Computed values

* orthorhombic Al₄InSb₅(100) surface (Imm2, no. 44), 8.9 Å thick: hybrid DFT (HSE06) ionization energy 5.25 eV
* monoclinic SnGe₂Si₇ (Cm, no. 8), neutral missing Si atom (v_Si) (site 7 of 7), pure-element reservoirs, 30-atom supercell: DFT (PBE) E_f 2.45 eV
* H2CdO2 (P-3m1), F substituting for O, under -1.6% of biaxial strain in the (0001) plane (on the ordered crystal's own axes), 1 in 12: SevenNet-l3i5+D3(BJ) (machine-learned potential) substitutional energy -0.54 eV
* SnGeBr2I2 (P2/m), Ga substituting for Sn, 1 in 4: PET-MAD-S 1.6 (machine-learned potential) (remark: doubtful: it includes the strain energy of another functional's geometry) substitutional energy 0.61 eV
* orthorhombic ZnSiN2 (Pna21), (100) surface, 10.5 Å film: PBE+D3(BJ) CBM depth below vacuum 3.46 eV
* rhombohedral Zn₄CdS₄Te(112̄0) surface (R3m, no. 160), 4.0 Å thick: PBE+D3(BJ) ionization energy 5.99 eV
* Ti3Mo3Al2C4 (P3m1): DFT (PBE) electronic DOS in a window of about ±0.4 eV centered on the Fermi energy 0.441 states/eV per atom
* tetragonal Bi₂OSe₂(100) surface (P4/nmm, no. 129), 4.0 Å thick: MACE-MPA-0 (machine-learned potential) E_surf 0.22 J/m2